Calculated properties

At the r2SCAN level, SrCaTi2O6 in Cmcm shows a hole effective mass along the c axis of 1.3 m0, an effective hole mass parallel to b of 1.4 m0 and a hole eff. mass (a direction) of 22 m0.
According to r2SCAN, Li2Mg2RhPdZn2 in P-4m2 has an average partial charge on lithium by Bader partitioning of 0.84 e, an average partial charge on magnesium by Bader partitioning of 1.50 e, an average partial charge on rhodium by Bader partitioning of -2.13 e, an average partial charge on palladium by Bader partitioning of -1.86 e and an average partial charge on zinc by Bader partitioning of -0.34 e.